Calculated properties

| formula | method | remark | E_th (thermochemical, 0 K) [eV] |
|---|---|---|---|
| gas-phase DEA reaction PO(OH) + e⁻ → P(OH) + O⁻ | B2GP-PLYP-D3(BJ)//ωB97X-D3(BJ) | not checked against measurements | 5.63 |